Computed values

We ran PET-OMAD-S (machine-learned potential) on tetragonal BaLi₂HfSe₄ in I4̄2m and found that its lowest zone-centre optic mode frequency (negative when imaginary) is 58.49 1/cm.
We ran LDA on rhombohedral KHCl₂ in R3̄m and found that its lowest zone-centre optic mode frequency (negative when imaginary) is 104.1 1/cm.
We ran MACE-MPA-0 (machine-learned potential) on triclinic Sc₁₀MnRu in P1̄ and found that its lowest zone-centre optic mode frequency (negative when imaginary) is 96.62 1/cm.
We ran PBEsol on tetragonal Ti₅Au in P4/mmm and found that its lowest zone-centre optic mode frequency (negative when imaginary) is 79.41 1/cm.
When PtPd5 in C2/m is calculated with EAM (force field), the lowest zone-centre optic mode frequency (negative when imaginary) is 86.43 1/cm.
We ran PET-OMat-S (machine-learned potential) on tetragonal CaFeAgSi₂ in I4̄m2 (remark: not the ground state) and found that its lowest zone-centre optic mode frequency (negative when imaginary) is 131.3 1/cm.
We ran optB88-vdW on half-Heusler YNiBi and found that its lowest zone-centre optic mode frequency (negative when imaginary) is 150.1 1/cm.
When rhombohedral In₂Ga₃As₃Sb₂ in R3m is calculated with PET-OMAD-S (machine-learned potential), the lowest zone-centre optic mode frequency (negative when imaginary) is 22.89 1/cm.
When NdAs2O4Cl in P4/mmm is calculated with MACE-MPA-0 (machine-learned potential), the lowest zone-centre optic mode frequency (negative when imaginary) is -250.8 1/cm.
We ran EAM (force field) on orthorhombic CoPd₂ in Pnma and found that its lowest zone-centre optic mode frequency (negative when imaginary) is 63.05 1/cm.
When tetragonal CrCo₇ in P4/mmm is calculated with MEAM (force field), the lowest zone-centre optic mode frequency (negative when imaginary) is 120.3 1/cm.
When rhombohedral CdSbP in R3m is calculated with vdW-DF-C09, the lowest zone-centre optic mode frequency (negative when imaginary) is 76.51 1/cm.